LiLa4Te5(100) surface (I4) by r2SCAN+rVV10 → vacuum work function 2.97 eV
ordered RhGa0.5Al0.5(331) surface (Fm-3m) by r2SCAN → vacuum work function 4.71 eV
AcCuBi2(103) surface (I4/mmm) by r2SCAN+rVV10 → vacuum work function 4.08 eV
TaPt2(101) surface (Pnma) by r2SCAN → vacuum work function 4.69 eV
Sc5Pd4Pt5ZnSn4(120) surface (I-4) by LDA → vacuum work function 4.27 eV
ZrAl2Ge(112) surface (I4/mmm) by r2SCAN → vacuum work function 4.27 eV
MgBeGa(101) surface (Pnma) by r2SCAN → vacuum work function 3.65 eV
FePd3Pb(001) surface (I4/mmm) by r2SCAN → vacuum work function 4.08 eV
Cu13Ta6Nb6O36(100) surface (C2/m) by r2SCAN → vacuum work function 3.65 eV
Nb6CuTe(321) surface (Pm-3) by r2SCAN → vacuum work function 3.77 eV
ZrIn(111) surface (Cmcm) by PBEsol → vacuum work function 4.27 eV
LiHfAl2(111) surface (Fm-3m) by PBEsol → vacuum work function 3.86 eV
CsLuAu2Sb2 (P63/mmc), (0001) surface by r2SCAN → vacuum work function 1.00 eV
Sc6Nb2C7(101) surface (C2) by r2SCAN → vacuum work function 3.48 eV
ZrNiB2(150) surface (Cmcm), ISPIN = 1 by r2SCAN → vacuum work function 4.13 eV
WCoNi2(101) surface (I4/mmm) by r2SCAN → vacuum work function 4.52 eV